Computed values

PET-OMAD-S (machine-learned potential) predicts that manganese (Mn) (space group R-3m, rhombohedral) (under biaxial strain of -1% in the (0001) plane) has a strain energy of 3.934 meV atom⁻¹ and an average of the two in-plane principal stresses (tension taken as positive) of -6.059 GPa.

PBEsol+D3 gives Cs2SrCdCl6 (space group Fm-3m) (-1.6% biaxial strain in the (110) plane) a strain energy of 2.814 meV atom⁻¹ and an average of the two in-plane principal stresses (tension taken as positive) of -0.930 GPa.

PBEsol gives CsBeBrCl2 (space group Cc, monoclinic) (uniaxially strained by +2.4% along [100]) a strain energy of 0.880 meV atom⁻¹ and a uniaxial tensile stress (negative in compression) of 0.371 GPa.

GFN1-xTB (tight binding) gives InGa4P3As2 (space group R3m, rhombohedral) (ε = +1.5% along [11-20], all other strain components zero) a strain energy of 1.822 meV atom⁻¹ and a uniaxial tensile stress (negative in compression) of 1.637 GPa.

rVV10 gives Sn3S2Se4 (space group Cm, monoclinic) (under biaxial strain of +1% in the (001) plane) a strain energy of 1.033 meV atom⁻¹ and an average of the two in-plane principal stresses (tension taken as positive) of 0.627 GPa.

r2SCAN gives In6WO12 (space group R-3, rhombohedral) (uniaxially strained by -2.4% along [0001]) a strain energy of 4.890 meV atom⁻¹ and a uniaxial tensile stress (negative in compression) of -5.375 GPa.

PET-MAD-S 1.6 (machine-learned potential) predicts that LaBN2 (space group R-3m, rhombohedral) (under biaxial strain of -1.5% in the (10-10) plane) has a strain energy of 4.315 meV atom⁻¹ and an average of the two in-plane principal stresses (tension taken as positive) of -2.879 GPa.

AM05 predicts that scheelite calcium tungstate (uniaxially strained by +2% along [001]) has a strain energy of 1.364 meV atom⁻¹ and a uniaxial tensile stress (negative in compression) of 1.879 GPa.

PBEsol predicts that Be2CdZn2S5 (space group R3m, rhombohedral) (under biaxial strain of +3% in the (11-20) plane) has a strain energy of 15.30 meV atom⁻¹ and an average of the two in-plane principal stresses (tension taken as positive) of 4.387 GPa.

PET-OMat-S (machine-learned potential) gives AuInTe4 (space group C2/m) (+3% biaxial strain in the (001) plane) (remark: doubtful: the cell's symmetry or starting geometry may have kept it from a lower structure) a strain energy of 44.69 meV atom⁻¹ and an average of the two in-plane principal stresses (tension taken as positive) of 2.278 GPa.

EAM (force field) predicts that MgPt5 (space group Cmmm, orthorhombic) (ε = +1.5% along [100], all other strain components zero) has a strain energy of 2.828 meV atom⁻¹ and a uniaxial tensile stress (negative in compression) of 3.748 GPa.

r2SCAN predicts that LaHfNbO6 (space group P-31c, trigonal) (under biaxial strain of -1% in the (0001) plane) has a strain energy of 2.706 meV atom⁻¹ and an average of the two in-plane principal stresses (tension taken as positive) of -3.043 GPa.

PET-OMat-S (machine-learned potential) predicts that Pt2B (space group P63/mmc, hexagonal) (under biaxial strain of +0.75% in the (0001) plane) has a strain energy of 0.987 meV atom⁻¹ and an average of the two in-plane principal stresses (tension taken as positive) of 1.625 GPa.

r2SCAN gives MgAg2Al2 (space group C2/m) (+1.2% biaxial strain in the (001) plane) (remark: doubtful) a strain energy of 1.928 meV atom⁻¹.

OFR2 gives InSnSb (space group P3m1, trigonal) (uniaxially strained by +1.5% along [0001]) (remark: doubtful) a strain energy of 2.108 meV atom⁻¹.

PBEsol predicts that lithium peroxide (LiO) (space group P-62m, hexagonal) (uniaxially strained by +2% along [1-100]) has a strain energy of 1.260 meV atom⁻¹ and a uniaxial tensile stress (negative in compression) of 3.030 GPa.